Calculations on the reaction O-H* + SiH3(NiPr2) → O-SiH2(NiPr2)* + H2 (SiH3(NiPr2) = (diisopropylamino)silane) on amorphous SiO2 with 4.1 OH/nm² (1.45 nm² cell, gas at 10 Pa) with transition-state theory on optB88-vdW//r²SCAN+rVV10 (remark: r2SCAN+rVV10 missed its lab check on sticking probabilities; one patch of a glass that a learned potential made; the adsorbed and transition states count from slightly different forms of the surface; the slab has a lower form; with estimated vibrations) yield a log10 of the rate constant from the adsorbed state in s⁻¹ at 250 °C of -3.1.
With transition-state theory on optB88-vdW//r²SCAN+rVV10, we obtain for the reaction NH2* + APTES → C9H22NO3Si* + NH3 (APTES = (3-aminopropyl)triethoxysilane) on a-Si3N4 with 4.3 NH2/nm² and 4.3 NH/nm² (1.16 nm² cell, gas at 10 Pa) (remark: r2SCAN+rVV10 missed its lab check on sticking probabilities; crowded by its periodic images; its edge-sharing tetrahedra may be unusually reactive; one patch of a glass that a learned potential made; the slab has a lower form; with estimated vibrations) a log10 of the rate constant from the adsorbed state in s⁻¹ at 250 °C of -1.3.
Calculations on the reaction O-H* + Hf(OtBu)4 → O-Hf(OtBu)3* + tBuOH (Hf(OtBu)4 = tetrakis(tert-butoxo)hafnium) at a full inhibitor layer of ethanol (bound by EtOH + OH* → C2H5O* + H2O; 5.9 per nm²) on amorphous HfO2 with 6.7 OH/nm² (1.19 nm² cell, gas at 10 Pa) with transition-state theory on rev-vdW-DF2//r²SCAN+rVV10 (remark: not checked against measurements; a lower path may exist; crowded by its periodic images; from a constrained structure, not a true saddle; one patch of a glass that a learned potential made; with estimated vibrations) yield a log10 of the rate constant from the adsorbed state in s⁻¹ at 250 °C of -47.9.
Calculations on the reaction O-H* + RuCpEt(CO)2 → O-Ru(C5H5)(CO)2* + C2H6 (RuCpEt(CO)2 = dicarbonyl(cyclopentadienyl)(ethyl)ruthenium) on amorphous Al2O3 with 7.2 OH/nm² (1.11 nm² cell, gas at 10 Pa) with transition-state theory on rev-vdW-DF2//r²SCAN+rVV10 (remark: this method missed its lab check on sticking probabilities; includes a surface proton's move; one patch of a glass that a learned potential made; the saddle may be that of another motion; the slab has a lower form; with estimated vibrations) yield a log10 of the rate constant from the adsorbed state in s⁻¹ at 250 °C of -2.8.